RPBE gives Re diffusion along the Σ5 (310)[001] symmetric tilt grain boundary in fcc Ir (remark: the same calculation in r2SCAN missed its lab check; not relaxed in its magnetic state) a segregation energy from its most stable site in bulk Ir (negative if bound) of -0.24 eV.